At the RPBE//r2SCAN+rVV10 level, the reaction N(g) → N(surface) on initially bare Ir(100), after adsorbing 10.2 N per nm² (1.18 nm² cell) (remark: r2SCAN+rVV10 missed its lab check; a rebuilt layer, which a real surface needn't reach) shows a ΔE_r averaged over coverage from 0 to this value of -4.52 eV. According to r2SCAN+rVV10//rev-vdW-DF2, the reaction Zr(CH3O)(MeCp)2(CH3)* + H* → Zr(MeCp)2(CH3)* + CH3OH* on Al-terminated D023-ZrAl3(110) (remark: the same calculation in rev-vdW-DF2 missed its lab check; the saddle is only one stage's, and another may be higher; the barrier may be too low, as DFT didn't follow the whole path; DFT didn't follow the whole path) has a reaction barrier referenced to the separately adsorbed reactants of 2.24 eV.